Crystal; Case; Theory; Remark; Result
Zn2SnO4 (P4122) with 3.12% of the O sites occupied by Cl (1.5×10²¹ cm⁻³); periodic dopant array (neutral), site among 3 Zn and 1 Sn, lattice not relaxed for doping (undoped r2SCAN), site symmetry 1, without SOC; HSE06 on r²SCAN geometries; not checked against measurements; "E_F relative to the CB edge (undoped host, rigid bands, equal number of added electrons) 1.385 eV; Fermi-level DOS of the undoped crystal in the rigid-band approximation (RBA) at the same electron density n 2.2e+21 per eV per cm³"
AlP (F-43m) with Ge on 1.56% of the Al sites (3.8×10²⁰ cm⁻³); periodic array of neutral dopants, at the undoped r2SCAN lattice, no spin-orbit coupling; LAK on r²SCAN geometries; "not checked against measurements; dopant states pin the Fermi level, so the carrier count is an estimate"; electron Fermi energy referenced to the conduction band edge 0.107 eV
MgZnO2 (Pmc21) with Ga on 3.12% of the Zn sites (6.6×10²⁰ cm⁻³); ordered alloy, periodic array of neutral dopants, at the undoped r2SCAN lattice, no spin-orbit coupling; LAK on r²SCAN geometries; not checked against measurements; electron Fermi energy referenced to the conduction band edge 0.737 eV
3C-SiC crystal (F-43m) with 1.5×10²¹ selenium atoms per cubic centimeter incorporated on 3.12% of its carbon sites; without spin-orbit coupling, periodic arrangement of neutral dopant atoms, undoped bulk r2SCAN cell dimensions; DFT (r2SCAN); not checked against measurements; "E_F relative to the CB edge (undoped host, rigid bands, equal number of added electrons) 0.960 eV; Fermi-level DOS of the undoped crystal in the rigid-band approximation (RBA) at the same electron density n 5.6e+21 per eV per cm³"
In2O3 (Ia-3) with P on 6.25% of the In sites (1.9×10²¹ cm⁻³); periodic array of neutral dopants, site beside 6 O, at the undoped r2SCAN lattice, site symmetry 2, no spin-orbit coupling; DFT (r2SCAN); "not checked against measurements; the host is distorted throughout the cell; the Fermi level is uncertain"; electron Fermi energy referenced to the conduction band edge 2.215 eV
anatase TiO2 (I41/amd) with H/(H+O) = 1.56% (9.1×10²⁰ cm⁻³); without spin-orbit coupling, periodic arrangement of neutral dopant atoms, undoped bulk r2SCAN cell dimensions; TASK on r²SCAN geometries; not checked against measurements; height of the Fermi level above the conduction band bottom in the undoped crystal with the same free-electron density and a uniform neutralising background 0.303 eV
In-site-doped In2O3 (Ia-3) with [Ta]/([Ta] + [In]) = 1.56% (4.8×10²⁰ cm⁻³); ordered array of neutral impurities, 6 nearest-neighbor O, pure host's r2SCAN lattice, local symmetry 2, spin-orbit coupling neglected; LAK on r²SCAN geometries; "not checked against measurements; another form is close in energy, and other methods may prefer it"; "E_F relative to the CB edge (undoped host, rigid bands, equal number of added electrons) 1.172 eV; Fermi-level DOS of the undoped crystal in the rigid-band approximation (RBA) at the same electron density n 1.6e+21 per eV per cm³"
3C-SiC:S (F-43m, 1.56% of Si sites, [S] = 7.6×10²⁰ cm⁻³); ordered neutral dopants, r2SCAN lattice parameters of the pristine host, site symmetry -43m, spin-orbit coupling neglected; HSE06 on r²SCAN geometries; "not checked against measurements; another form is close in energy, and other methods may prefer it"; "E_F relative to the CB edge (undoped host, rigid bands, equal number of added electrons) 0.658 eV; Fermi-level DOS of the undoped crystal in the rigid-band approximation (RBA) at the same electron density n 3.9e+21 per eV per cm³"
Ga-doped wurtzite CdS (P6₃mc) with Ga on 2.78% of the Cd sites (5.5×10²⁰ cm⁻³); neutral dopants in a periodic supercell, lattice constants fixed at the undoped r2SCAN+rVV10 values, without SOC; DFT (r2SCAN); not checked against measurements; height of the Fermi level above the conduction band bottom in the undoped crystal with the same free-electron density and a uniform neutralising background 0.950 eV
hydrogen-doped α-Ga2O3, R-3c, with H substituting for 1.04% of the O atoms (6.5×10²⁰ /cm³); without spin-orbit coupling, periodic arrangement of neutral dopant atoms, undoped bulk r2SCAN cell dimensions; LAK on r²SCAN geometries; not checked against measurements; "E_F relative to the CB edge (undoped host, rigid bands, equal number of added electrons) 0.864 eV; Fermi-level DOS of the undoped crystal in the rigid-band approximation (RBA) at the same electron density n 1.3e+21 per eV per cm³"
α-Ga2O3:Ge (R-3c) with Ge_Ga on 3.12% of Ga sites, 1.3×10²¹ cm⁻³; without spin-orbit coupling, periodic arrangement of neutral dopant atoms, undoped bulk r2SCAN cell dimensions; LAK on r²SCAN geometries; not checked against measurements; electron Fermi energy referenced to the conduction band edge 1.250 eV
GaSb (F-43m) at 6.25% S occupancy of the Sb site (1.1×10²¹ S atoms per cm³); neutral dopants in a periodic supercell, lattice constants fixed at the undoped r2SCAN+rVV10 values, without SOC; DFT (r2SCAN); not checked against measurements; "E_F relative to the CB edge (undoped host, rigid bands, equal number of added electrons) 0.659 eV; Fermi-level DOS of the undoped crystal in the rigid-band approximation (RBA) at the same electron density n 6.5e+21 per eV per cm³"
silicon-doped GaAlAs2 (P-4m2) containing 3.4×10²⁰ cm⁻³ of substitutional Si_Ga (3.12% of that sublattice); ordered alloy phase, periodic dopants in the neutral charge state, undoped r2SCAN lattice vectors, spin-orbit effects omitted; DFT (r2SCAN); not checked against measurements; "E_F relative to the CB edge (undoped host, rigid bands, equal number of added electrons) 0.357 eV; Fermi-level DOS of the undoped crystal in the rigid-band approximation (RBA) at the same electron density n 3.3e+21 per eV per cm³"
Zn2SnO4 (P4122) with 6.25% of the Zn sites occupied by Ti (1.5×10²¹ cm⁻³); ordered array of neutral impurities, 6 nearest-neighbor O, pure host's r2SCAN lattice, local symmetry 2, spin-orbit coupling neglected; DFT (r2SCAN); not checked against measurements; height of the Fermi level above the conduction band bottom in the undoped crystal with the same free-electron density and a uniform neutralising background 1.388 eV
InN (P63mc) with O on 1.39% of the N sites (4.5×10²⁰ cm⁻³); periodic array of neutral dopants, at the undoped r2SCAN lattice, no spin-orbit coupling; DFT (r2SCAN); not checked against measurements; height of the Fermi level above the conduction band bottom in the undoped crystal with the same free-electron density and a uniform neutralising background 1.255 eV